molybdenum(VI) oxide, two-dimensional crystal, +1.2% biaxial strain in its plane / DFT-PBE / ionization energy 8.56 eV